Calculated properties

Within r²SCAN, tetragonal Ga<sub>2</sub>FeTi<sub>2</sub> in I4<sub>1</sub>/amd is found to have a states at the Fermi level per eV per atom of its element (Ti 3d) of 0.26, a states at the Fermi level per eV per atom of its element (Fe 3d) of 0.23, a states at the Fermi level per eV per atom of its element (Ga 4s) of 0.002 and a states at the Fermi level per eV per atom of its element (Ga 4p) of 0.037.
Within r²SCAN, hexagonal Rh<sub>6</sub>SrSbAs<sub>3</sub> in P-6m2 is found to have a states at the Fermi level per eV per atom of its element (Sr 4d) of 0.23, a states at the Fermi level per eV per atom of its element (Rh 4d) of 0.66, a states at the Fermi level per eV per atom of its element (Sb 5s) of 0.029, a states at the Fermi level per eV per atom of its element (Sb 5p) of 0.17, a states at the Fermi level per eV per atom of its element (As 4s) of 0.030 and a states at the Fermi level per eV per atom of its element (As 4p) of 0.34.
Within r²SCAN, tetragonal titanium diarsenide (TiAs<sub>2</sub>) in I4/mcm is found to have a states at the Fermi level per eV per atom of its element (Ti 3d) of 0.41, a states at the Fermi level per eV per atom of its element (As 4s) of 0.005 and a states at the Fermi level per eV per atom of its element (As 4p) of 0.11.
Within r²SCAN, tetragonal Pt<sub>9</sub>TaY<sub>2</sub> in P4/mmm is found to have a states at the Fermi level per eV per atom of its element (Y 4d) of 0.068, a states at the Fermi level per eV per atom of its element (Ta 5d) of 0.15 and a states at the Fermi level per eV per atom of its element (Pt 5d) of 0.32.
orthorhombic Ni<sub>3</sub>Lu<sub>2</sub>Si<sub>5</sub> in Ibam was studied in r²SCAN, where its states at the Fermi level per eV per atom of its element (Lu 5d) equals 0.28, its states at the Fermi level per eV per atom of its element (Lu 4f) equals 0.003, its states at the Fermi level per eV per atom of its element (Ni 3d) equals 0.25 and its states at the Fermi level per eV per atom of its element (Si 3p) equals 0.16.
orthorhombic Zn<sub>2</sub>Ir<sub>2</sub>V in Cmmm was studied in r²SCAN, where its states at the Fermi level per eV per atom of its element (V 3d) equals 1.03, its states at the Fermi level per eV per atom of its element (Ir 5d) equals 0.40 and its states at the Fermi level per eV per atom of its element (Zn 3d) equals 0.008.
Within r²SCAN, orthorhombic AlTaTi in Pnma is found to have a states at the Fermi level per eV per atom of its element (Ti 3d) of 0.87, a states at the Fermi level per eV per atom of its element (Ta 5d) of 0.72 and a states at the Fermi level per eV per atom of its element (Al 3p) of 0.26.
Within r²SCAN, LiAc2IrO6 in P21/c is found to have a states at the Fermi level per eV per atom of its element (Ac 6d) of 0.034, a states at the Fermi level per eV per atom of its element (Ac 5f) of 0.011, a states at the Fermi level per eV per atom of its element (Ir 5d) of 0.82 and a states at the Fermi level per eV per atom of its element (O 2p) of 0.099.
tetragonal SnAlPd<sub>2</sub> in P4/mmm was studied in r²SCAN, where its states at the Fermi level per eV per atom of its element (Pd 4d) equals 0.12, its states at the Fermi level per eV per atom of its element (Al 3p) equals 0.18, its states at the Fermi level per eV per atom of its element (Sn 5s) equals 0.12 and its states at the Fermi level per eV per atom of its element (Sn 5p) equals 0.30.
monoclinic AuPd<sub>6</sub>Ba<sub>2</sub>Ge in C2/m was studied in r²SCAN, where its states at the Fermi level per eV per atom of its element (Ba 5d) equals 0.20, its states at the Fermi level per eV per atom of its element (Pd 4d) equals 0.18, its states at the Fermi level per eV per atom of its element (Au 5d) equals 0.065, its states at the Fermi level per eV per atom of its element (Ge 4s) equals 0.041 and its states at the Fermi level per eV per atom of its element (Ge 4p) equals 0.59.
tetragonal AlMoIr<sub>2</sub> in P4/mmm was studied in r²SCAN, where its states at the Fermi level per eV per atom of its element (Ir 5d) equals 0.18, its states at the Fermi level per eV per atom of its element (Mo 4d) equals 0.43 and its states at the Fermi level per eV per atom of its element (Al 3p) equals 0.067.
cubic tricopper silicide (Cu<sub>3</sub>Si) in Pm-3n was studied in r²SCAN, where its states at the Fermi level per eV per atom of its element (Cu 3d) equals 0.15 and its states at the Fermi level per eV per atom of its element (Si 3p) equals 0.69.
hexagonal CoHfC in P-62m was studied in r²SCAN, where its states at the Fermi level per eV per atom of its element (Hf 5d) equals 0.22, its states at the Fermi level per eV per atom of its element (Co 3d) equals 0.27 and its states at the Fermi level per eV per atom of its element (C 2p) equals 0.089.
tetragonal Pt<sub>4</sub>Ni<sub>4</sub>Fe in I4/mmm was studied in r²SCAN, where its states at the Fermi level per eV per atom of its element (Fe 3d) equals 0.18, its states at the Fermi level per eV per atom of its element (Ni 3d) equals 0.69 and its states at the Fermi level per eV per atom of its element (Pt 5d) equals 0.32.
Within r²SCAN, tetragonal Sn<sub>3</sub>Pt<sub>4</sub>PdSr<sub>2</sub> in P-4m2 is found to have a states at the Fermi level per eV per atom of its element (Sr 4d) of 0.33, a states at the Fermi level per eV per atom of its element (Pd 4d) of 0.41, a states at the Fermi level per eV per atom of its element (Pt 5d) of 0.41, a states at the Fermi level per eV per atom of its element (Sn 5s) of 0.056 and a states at the Fermi level per eV per atom of its element (Sn 5p) of 0.49.
rhombohedral AgCu<sub>2</sub>Pd<sub>4</sub> in R-3m was studied in r²SCAN, where its states at the Fermi level per eV per atom of its element (Pd 4d) equals 0.98, its states at the Fermi level per eV per atom of its element (Cu 3d) equals 0.25 and its states at the Fermi level per eV per atom of its element (Ag 4d) equals 0.037.
monoclinic IrTl<sub>2</sub>Li<sub>2</sub>O<sub>6</sub> in C2/m was studied in r²SCAN, where its states at the Fermi level per eV per atom of its element (Tl 6s) equals 0.017, its states at the Fermi level per eV per atom of its element (Tl 6p) equals 0.057, its states at the Fermi level per eV per atom of its element (Ir 5d) equals 1.52 and its states at the Fermi level per eV per atom of its element (O 2p) equals 0.15.
Within r²SCAN, hexagonal Al<sub>3</sub>CuNiCoZr<sub>3</sub> in P-6 is found to have a states at the Fermi level per eV per atom of its element (Zr 4d) of 0.38, a states at the Fermi level per eV per atom of its element (Co 3d) of 0.29, a states at the Fermi level per eV per atom of its element (Ni 3d) of 0.16, a states at the Fermi level per eV per atom of its element (Cu 3d) of 0.081 and a states at the Fermi level per eV per atom of its element (Al 3p) of 0.11.
Within r²SCAN, cubic Ni<sub>4</sub>ScLu in F-43m is found to have a states at the Fermi level per eV per atom of its element (Lu 5d) of 0.44, a states at the Fermi level per eV per atom of its element (Lu 4f) of 0.004, a states at the Fermi level per eV per atom of its element (Sc 3d) of 0.40 and a states at the Fermi level per eV per atom of its element (Ni 3d) of 0.47.
Hf2Te3 in R-3 was studied in r2SCAN+rVV10, where its states at the Fermi level per eV per atom of its element (Hf 5d) equals 0.76, its states at the Fermi level per eV per atom of its element (Te 5s) equals 0.005 and its states at the Fermi level per eV per atom of its element (Te 5p) equals 0.071.
Within r²SCAN, monoclinic Zn<sub>6</sub>Zr<sub>3</sub>Sc in P2<sub>1</sub>/m is found to have a states at the Fermi level per eV per atom of its element (Sc 3d) of 0.86, a states at the Fermi level per eV per atom of its element (Zr 4d) of 1.07 and a states at the Fermi level per eV per atom of its element (Zn 3d) of 0.014.
Within r²SCAN, Ca3Ir2Sn4 in C2/m is found to have a states at the Fermi level per eV per atom of its element (Ca 3d) of 0.26, a states at the Fermi level per eV per atom of its element (Ir 5d) of 0.47, a states at the Fermi level per eV per atom of its element (Sn 5s) of 0.043 and a states at the Fermi level per eV per atom of its element (Sn 5p) of 0.36.
cubic Ga<sub>2</sub>RhCr in Fm-3m was studied in r²SCAN, where its states at the Fermi level per eV per atom of its element (Cr 3d) equals 0.72, its states at the Fermi level per eV per atom of its element (Rh 4d) equals 0.58, its states at the Fermi level per eV per atom of its element (Ga 4s) equals 0.057 and its states at the Fermi level per eV per atom of its element (Ga 4p) equals 0.18.
La6SbSe2S3 in C2/m was studied in r2SCAN+rVV10, where its states at the Fermi level per eV per atom of its element (La 5d) equals 0.65, its states at the Fermi level per eV per atom of its element (La 4f) equals 0.15, its states at the Fermi level per eV per atom of its element (Sb 5s) equals 0.002, its states at the Fermi level per eV per atom of its element (Sb 5p) equals 0.14, its states at the Fermi level per eV per atom of its element (Se 4p) equals 0.058 and its states at the Fermi level per eV per atom of its element (S 3p) equals 0.043.
Sc2Zr3Ni2 in C2/m was studied in r²SCAN, where its states at the Fermi level per eV per atom of its element (Sc 3d) equals 1.02, its states at the Fermi level per eV per atom of its element (Zr 4d) equals 0.99 and its states at the Fermi level per eV per atom of its element (Ni 3d) equals 0.38.
monoclinic IrFe<sub>2</sub> in C2/m was studied in r²SCAN, where its states at the Fermi level per eV per atom of its element (Fe 3d) equals 0.41 and its states at the Fermi level per eV per atom of its element (Ir 5d) equals 0.50.
orthorhombic W<sub>4</sub>YO<sub>12</sub> in Fmmm was studied in r2SCAN+U, where its states at the Fermi level per eV per atom of its element (Y 4d) equals 0.004, its states at the Fermi level per eV per atom of its element (W 5d) equals 0.38 and its states at the Fermi level per eV per atom of its element (O 2p) equals 0.024.
hexagonal TcK<sub>6</sub>P<sub>4</sub> in P6<sub>3</sub>mc was studied in r2SCAN+rVV10, where its states at the Fermi level per eV per atom of its element (Tc 4d) equals 1.80 and its states at the Fermi level per eV per atom of its element (P 3p) equals 0.54.
rhombohedral InFe<sub>8</sub>Hf<sub>3</sub> in R3m was studied in r²SCAN, where its states at the Fermi level per eV per atom of its element (Hf 5d) equals 0.52, its states at the Fermi level per eV per atom of its element (Fe 3d) equals 0.56, its states at the Fermi level per eV per atom of its element (In 5s) equals 0.030 and its states at the Fermi level per eV per atom of its element (In 5p) equals 0.32.
orthorhombic Mo<sub>6</sub>W<sub>5</sub>Nb in Immm was studied in r²SCAN, where its states at the Fermi level per eV per atom of its element (Nb 4d) equals 0.28, its states at the Fermi level per eV per atom of its element (W 5d) equals 0.28 and its states at the Fermi level per eV per atom of its element (Mo 4d) equals 0.48.
tetragonal GaAuPt<sub>6</sub> in P4/mmm was studied in r²SCAN, where its states at the Fermi level per eV per atom of its element (Pt 5d) equals 1.10, its states at the Fermi level per eV per atom of its element (Au 5d) equals 0.34, its states at the Fermi level per eV per atom of its element (Ga 4s) equals 0.23 and its states at the Fermi level per eV per atom of its element (Ga 4p) equals 0.12.
Within r²SCAN, tetragonal Ga<sub>2</sub>Cu<sub>4</sub>TiSc in P4/mmm is found to have a states at the Fermi level per eV per atom of its element (Sc 3d) of 0.41, a states at the Fermi level per eV per atom of its element (Ti 3d) of 0.70, a states at the Fermi level per eV per atom of its element (Cu 3d) of 0.063, a states at the Fermi level per eV per atom of its element (Ga 4s) of 0.014 and a states at the Fermi level per eV per atom of its element (Ga 4p) of 0.16.